DFT results

| Compound | Symmetry | Theory | Result |
|---|---|---|---|
| Cs2RbF3 | I4/mmm | r2SCAN meta-GGA | square root of the per-axis mean-square displacement (MSD) of Cs at 0 K 0.048 Å; square root of the per-axis mean-square displacement (MSD) of Rb at 0 K 0.056 Å; square root of the per-axis mean-square displacement (MSD) of F at 0 K 0.081 Å |
| Pb8MnSi6O21 | R-3c | r²SCAN+U | square root of the per-axis mean-square displacement (MSD) of Pb at 0 K 0.036 Å; square root of the per-axis mean-square displacement (MSD) of Mn at 0 K 0.044 Å; square root of the per-axis mean-square displacement (MSD) of Si at 0 K 0.043 Å; square root of the per-axis mean-square displacement (MSD) of O at 0 K 0.062 Å |
| BaSnOTe | Pnma | r²SCAN+rVV10 | square root of the per-axis mean-square displacement (MSD) of Ba at 0 K 0.040 Å; square root of the per-axis mean-square displacement (MSD) of Sn at 0 K 0.043 Å; square root of the per-axis mean-square displacement (MSD) of O at 0 K 0.062 Å; square root of the per-axis mean-square displacement (MSD) of Te at 0 K 0.043 Å |
| BiNiTaO6 | P42nm | r²SCAN+U | square root of the per-axis mean-square displacement (MSD) of Bi at 0 K 0.027 Å; square root of the per-axis mean-square displacement (MSD) of Ni at 0 K 0.039 Å; square root of the per-axis mean-square displacement (MSD) of Ta at 0 K 0.028 Å; square root of the per-axis mean-square displacement (MSD) of O at 0 K 0.055 Å |
| SrGa2O4 | P21/c | r2SCAN meta-GGA | square root of the per-axis mean-square displacement (MSD) of Sr at 0 K 0.042 Å; square root of the per-axis mean-square displacement (MSD) of Ga at 0 K 0.039 Å; square root of the per-axis mean-square displacement (MSD) of O at 0 K 0.060 Å |
| Mg3NiO4 | Pm-3m | r²SCAN+U | square root of the per-axis mean-square displacement (MSD) of Mg at 0 K 0.047 Å; square root of the per-axis mean-square displacement (MSD) of Ni at 0 K 0.037 Å; square root of the per-axis mean-square displacement (MSD) of O at 0 K 0.051 Å |
| BiNiIO6 | P-31c | r2SCAN meta-GGA | square root of the per-axis mean-square displacement (MSD) of Bi at 0 K 0.032 Å; square root of the per-axis mean-square displacement (MSD) of Ni at 0 K 0.039 Å; square root of the per-axis mean-square displacement (MSD) of I at 0 K 0.029 Å; square root of the per-axis mean-square displacement (MSD) of O at 0 K 0.057 Å |
| LaIrO3 | Pnma | r2SCAN meta-GGA | square root of the per-axis mean-square displacement (MSD) of La at 0 K 0.033 Å; square root of the per-axis mean-square displacement (MSD) of Ir at 0 K 0.026 Å; square root of the per-axis mean-square displacement (MSD) of O at 0 K 0.056 Å |
| farringtonite Mg3(PO4)2 | P21/c | r2SCAN meta-GGA | square root of the per-axis mean-square displacement (MSD) of Mg at 0 K 0.051 Å; square root of the per-axis mean-square displacement (MSD) of P at 0 K 0.040 Å; square root of the per-axis mean-square displacement (MSD) of O at 0 K 0.057 Å |
| Sr6YRh(BO3)6 | R-3 | r2SCAN meta-GGA | square root of the per-axis mean-square displacement (MSD) of Sr at 0 K 0.040 Å; square root of the per-axis mean-square displacement (MSD) of Y at 0 K 0.037 Å; square root of the per-axis mean-square displacement (MSD) of Rh at 0 K 0.031 Å; square root of the per-axis mean-square displacement (MSD) of B at 0 K 0.052 Å; square root of the per-axis mean-square displacement (MSD) of O at 0 K 0.058 Å |
| Gd2SiO5 | C2/c | r2SCAN meta-GGA | square root of the per-axis mean-square displacement (MSD) of Gd at 0 K 0.032 Å; square root of the per-axis mean-square displacement (MSD) of Si at 0 K 0.040 Å; square root of the per-axis mean-square displacement (MSD) of O at 0 K 0.058 Å |
| rhombohedral Cr2S3 | R-3 | r2SCAN meta-GGA | square root of the per-axis mean-square displacement (MSD) of Cr at 0 K 0.042 Å; square root of the per-axis mean-square displacement (MSD) of S at 0 K 0.047 Å |